First-principles data

Formula & Symmetry & Theory & Result \\
\hline
TaRb$_{3}$Te$_{2}$S$_{2}$ & Fmm2, No. 42 & r²SCAN+rVV10 & electron density of states mass 1.2 m_e; effective density of conduction states at 300 K 3.3e+19 per cm³; distance to the next conduction band 0.19 eV; hole mass 1.1 m_e; hole density of states mass 1.8 m_e; effective density of valence states at 300 K 6e+19 per cm³ \\
Sm$_{2}$LaLi$_{3}$Se$_{6}$ & C2/m, No. 12 & r2SCAN meta-GGA & electron density of states mass 1.1 m_e; effective density of conduction states at 300 K 3.1e+19 per cm³; distance to the next conduction band 0.40 eV; hole mass 0.83 m_e; hole density of states mass 1.9 m_e; effective density of valence states at 300 K 6.3e+19 per cm³ \\
VTiTlCl$_{6}$ & C2/c, No. 15 & r²SCAN+U+rVV10 & electron density of states mass 11 m_e; effective density of conduction states at 300 K 8.6e+20 per cm³; distance to the next conduction band of its spin 0.00 eV; hole mass 25 m_e; hole density of states mass 12 m_e; effective density of valence states at 300 K 9.9e+20 per cm³ \\
FeCdCl$_{14}$ & P1, No. 1 & r²SCAN+rVV10 & electron density of states mass 13 m_e; effective density of conduction states at 300 K 1.2e+21 per cm³; distance to the next conduction band of its spin 1.61 eV; hole mass 15 m_e; hole density of states mass 8.7 m_e; effective density of valence states at 300 K 6.4e+20 per cm³ \\